| Compound | Space group | System | Functional | Remark | Result |
|---|---|---|---|---|---|
| intermetallic CoIr7 | Fm-3m | - | SCAN | - | DOS near E_F (about ±0.2 eV) 0.781 states/eV per atom; spin polarization near E_F -1.96 %; largest atomic spin magnetic moment 2.292 μB |
| Co3NiSi2 (cobalt nickel silicide) | P-4m2 | - | WC | - | DOS near E_F (about ±0.4 eV) 1.110 states/eV per atom |
| Hf3Si5 (hafnium silicide) | P-62m | - | MACE-MPA-0 (machine-learned potential) | - | C44 92.30 GPa; Poisson's ratio ν_H in the Hill approximation 0.306; longitudinal sound speed in the polycrystalline material 4.988 km/s; transverse sound velocity v_t of the polycrystalline aggregate 2.637 km/s; Debye characteristic temperature from elastic data 344.1 K |
| CuIn3P2S2 | P-4m2 | - | r2SCAN+SOC | doubtful: the gap is so narrow that the bands may be inverted | m_h* (harmonic average over directions) 0.510 m_e |
| intermetallic Ti2PtPdGa2 | P-6m2 | - | r2SCAN-L | - | atomic volume 15 A^3/atom |
| HgMgSe2 | Pmc21 | +2.4% biaxial strain in the (001) plane | PET-OMAD-S+D3(BJ) (machine-learned potential) | - | atomic volume 27 A^3/atom |
| CuTiP2 (copper titanium phosphide) | P4/nmm | - | GGA-PBEsol | - | lowest optical phonon frequency at Γ (imaginary shown as negative) 100.5 cm⁻¹; ρ_ab (phonon-limited, 300 K) 17.12 uOhm cm; phonon contribution to the c-axis resistivity at 300 K 54.68 uOhm cm; electron-phonon interaction constant lambda 0.361; electronic mean free path at T = 300 K 7.086 nm |
| intermetallic ZrTi2W | P4/mmm | - | PET-OMat-S (machine-learned potential) | - | formation energy 0.0 eV per atom |